Computed values

At the DFT (r2SCAN) level, the MgPb3S2Se2 (11-20) surface (R3m, No. 160) (film thickness 8.2 Å) shows a theoretical Eg^dir of 1.882 eV.
At the DFT (PBEsol) level, Mn substituting for Fe in V6FeIr (Pm-3) (1 in 4) shows a DOS within ~0.4 eV of EF of 0.803 states/eV per atom.
According to PBEsol+SOC, Mg4Ce2PtNi (Pm, No. 6) has a largest atomic spin magnetic moment of 0.420 Bohr magnetons and a largest orbital moment magnitude on any atom of 0.432 Bohr magnetons.
According to hybrid DFT (HSE06), a neutral Au monovacancy (V_{Au}) in Ni2AuInSb (P3m1, No. 156) (cell size N_atoms = 45) has a DOS within ~0.4 eV of EF of 0.337 states/eV per atom.